Calculated properties

DLPNO-CCSD(T)/CBS//B3LYP-D4 plus ωB97M-V/SMD solvation gives Si-O bond breaking by OH⁻ (aqueous, SiO_xN_y cluster model Si(NH2)(OH)2-OSiH3) (microsolvated by 3 extra waters, 1 mol/L etchant, associative route) (remark: this method missed its lab check; the change with temperature is unreliable) a log10 of the Eyring rate per bond in s⁻¹ (80 °C, 1 mol/L of etchant) of 5.1.

CCSD(T)//ωB97X-D3(BJ) gives electron attachment to an isolated V(NH2)3 molecule with dissociation into neutral V(NH2)2 and the NH2⁻ anion (remark: not checked against measurements) a thermochemical threshold energy at 0 K of 2.85 eV.

HISS predicts that a regular Si-Si bond with added 2 F near the interface of SiO2 on Si(001) (model 2) (located in Si, interface 1 at a distance of 1.9 Å) (remark: one site in one model; one charge is only metastable; the defect moves or rebonds away from this site; the same calculation in HSE06 missed its lab check) has a transition level above valence band of Si (+1/0) of -2.93 eV.

PBEsol predicts that TiO2 (anatase, 8 f.u.) with In on 1 of the Ti sites and F on 1 of the O sites (lowest arrangement found, stress-free, space group Cmm2, the ideal anatase cell's axes a ≤ b, single domain at 0 K and fixed strain) (remark: the same calculation in r2SCAN+rVV10 missed its lab check) has a mean static permittivity of 52.2, a static permittivity along a of 46.7, a static permittivity along b of 85.2 and a static permittivity along c of 24.8.

rev-vdW-DF2 gives NH2NH(ads) on Rh(211) (remark: this method missed its lab check) a formation energy (against NH3(g) and H2(g)) of 0.30 eV.

RPBE on rescaled r²SCAN geometries gives an unsupported (110) film with a thickness of 0.38 nm, made of CoSi2 (space group Fm-3m, cubic) (2 ML, T = 300 K, I ∥ [1-10]) (remark: not checked against measurements) a ballistic conductance per width of 3.98 G₀/nm, a ballistic conductance per cross-sectional area of 0.810 ×10¹⁵ S/m², a ratio to the bulk's ballistic conductance per area of 1.03 and a ratio to the bulk's conductivity (at the same constant relaxation time) of 0.669.

ωB97M-V//r²SCAN+rVV10 gives the reaction O-H* + Ru(C6H6)(chd) → O-Ru(chd)(C6H6·H)* (Ru(C6H6)(chd) = (benzene)(1,3-cyclohexadiene)ruthenium) on amorphous Ta2O5 with 4.7×10¹⁴ OH/cm² (1.27 nm² periodic slab model) (remark: r2SCAN+rVV10 missed its lab check on barriers; a lower path may exist; one patch of a glass that a learned potential made; the slab has a lower form) an activation barrier (from the adsorbed state) of 1.74 eV and a transition-state energy (relative to the separated reactants) of 0.37 eV.

r²SCAN+rVV10 gives monoclinic (P21/c) Hf0.5Zr0.5O2 with Al on 6.25% of the cation sites, Sc on 6.25% of the cation sites and compensating vacancies on 3.12% of the O sites (stress-free, one quasi-random Hf14Zr14Al2Sc2O62 cell) a mean Born effective charge of Al of 3.38 e, a mean Born effective charge of Hf of 5.11 e, a mean Born effective charge of Zr of 5.18 e, a mean Born effective charge of Sc of 3.96 e and a mean Born effective charge of O of -2.56 e.